Simulation summary

compound	method	remark	mean Z*_Ge [e]	mean Z*_Sb [e]	mean Z*_Se [e]
Se-Ge-Sb glass (26 at.% Ge and 17 at.% Sb, balance Se)	r²SCAN+rVV10	a learned potential made the glass	2.29	2.56	-1.80